Calculated properties

formula, space group, theory, result
O3SrTe, "R-3, rhombohedral", Boltzmann equation in r²SCAN, r2SCAN BTE coherent share of κ_lat at 300 K 39.51 %; ratio of maximum to minimum directional lattice thermal conductivity at 300 K from the Boltzmann transport equation with the r2SCAN functional 1.18; 300 K lattice thermal conductivity (LTC) in the lowest-κ direction from r2SCAN Boltzmann transport calculations 0.87 W/m·K; average relative linewidth ⟨Γ/ω⟩ at 300 K from the r2SCAN phonon Boltzmann equation 5.47 %; r2SCAN direction-averaged lattice thermal conductivity κL at 300 K 0.924 W/m·K
stannite-type CuInSe4Zn2, -, Boltzmann equation in r²SCAN+rVV10, r2SCAN BTE coherent share of κ_lat at 300 K 1.83 %; ratio of maximum to minimum directional lattice thermal conductivity at 300 K from the Boltzmann transport equation with the r2SCAN functional 1.00; 300 K lattice thermal conductivity (LTC) in the lowest-κ direction from r2SCAN Boltzmann transport calculations 8.64 W/m·K; average relative linewidth ⟨Γ/ω⟩ at 300 K from the r2SCAN phonon Boltzmann equation 1.90 %; orientation-averaged phonon thermal conductivity at 300 K from r²SCAN Boltzmann transport calculations 8.66 W/m·K